{"compound": "otherwise H-saturated Si(111) surface", "system": "band of the twist of SiH2 bonded to two Si (mixed with the rock of SiH3 bonded to Si; one mode per cell) at the reacting site after the step Si2H6(g) → Si2H5* + H* (at two neighbouring top atoms (bare Si and bare Si)), 1.2 nm² cell", "method": "r²SCAN+rVV10", "remark": "the product may have lower forms", "share of the named motion in the band [%]": 71}
{"compound": "α-cristobalite SiO2(101) with 4.9 single silanols per nm²", "system": "band of the rock of CH3 bonded to Si (the highest in wavenumber of 3 such; 3 modes per cell) at the reacting site before the step O-SiMe3* + Si2Cl6 → O-Si(SiCl3)Cl2* + SiMe3Cl (earlier: SiMe3(NMe2) binds at O-H and loses NMe2 as HNMe2; SiCl3 = trichlorosilyl), 1.6 nm² cell", "method": "r²SCAN+rVV10", "share of the named motion in the band [%]": 68}
{"compound": "amorphous InGaZnO₄ surface carrying 6.9 × 10¹⁴ OH/cm²", "system": "band of the Ga-O stretch of O bonded to Ga and W (one mode per cell) at the reacting site before the step O-WF5* + H2O → O-WF4(OH)* + HF (earlier: WF6 binds at O-H and loses F as HF), 1.2 nm² cell", "method": "r²SCAN+rVV10", "remark": "one small patch, and a learned potential made the glass; less sure, as it couples to atoms that were held", "share of the named motion in the band [%]": 72}
{"compound": "clean GaAs(110)", "system": "band of the rock of CH3 bonded to Si (mixed with the antisymmetric Si-C stretch of CH3 bonded to Si; the 2nd highest in wavenumber of 3 such; 2 modes per cell) at the reacting site after the step SiMe3(NMe2) → SiMe3* + NMe2*, 1.4 nm² cell", "method": "r²SCAN+rVV10", "remark": "the product may have lower forms", "share of the named motion in the band [%]": 45}
{"compound": "β-Si₃N₄(0001) surface terminated with 6.0 OH and 6.0 NH per nm²", "system": "band of the bend of NH bonded to two Si (mixed with the antisymmetric Si-N stretch of NH bonded to two Si; one mode per cell) at the reacting site after the step O-H* + Hf(NMe2)4 → O-Hf(NMe2)3* + HNMe2, 1.5 nm² cell", "method": "r²SCAN+rVV10", "remark": "the product may have lower forms", "share of the named motion in the band [%]": 74}
{"compound": "amorphous HfO2 with 6.7 OH per nm²", "system": "band of the rock of CH3 bonded to Si (mixed with the antisymmetric Si-C stretch of CH3 bonded to Si; bend of OH bonded to two Hf; the 2nd highest in wavenumber of 3 such; 2 modes per cell) at the reacting site after the step O-H* + SiMe3(NMe2) → O-SiMe3* + HNMe2, 1.2 nm² cell", "method": "r²SCAN+rVV10", "remark": "one small patch, and a learned potential made the glass; the product may have lower forms", "share of the named motion in the band [%]": 55}
{"compound": "bare ruthenium (0001) substrate", "system": "band of the bend of CH bonded to two C and two Ru (mixed with the bend of CH bonded to two C and Ru; the highest in wavenumber of 3 such; one mode per cell) at the reacting site after the step RuCp2 → C10H9Ru* + H* (RuCp2 dissociates at a C-H bond of a ring), 1.0 nm² cell", "method": "r²SCAN+rVV10", "remark": "the product may have lower forms", "share of the named motion in the band [%]": 57}
{"compound": "anatase TiO₂(001) with a terminal OH density of 4.7 nm⁻²", "system": "band of the bend of OH bonded to Ti (mixed with the Ti-O stretch of OH bonded to Ti; the 4th highest in wavenumber of 4 such; one mode per cell), 1.3 nm² cell", "method": "r²SCAN+rVV10", "remark": "the real surface's full reconstruction is left out; less sure, as it couples to atoms that were held", "share of the named motion in the band [%]": 45}
{"compound": "hydroxylated α-Al2O3(0001), with 15.3 bridging OH per nm²", "system": "band of the skeletal bend at C bonded to O and Ru (mixed with the skeletal bend at Ru bonded to six C and O; the highest in wavenumber of 3 such; one mode per cell) at the reacting site after the step Ru(dmbd)(CO)3 → Ru(dmbd)(CO)2* + CO (dmbd = 2,3-dimethylbutadiene), 1.4 nm² cell", "method": "r²SCAN+rVV10", "remark": "the product may have lower forms", "share of the named motion in the band [%]": 39}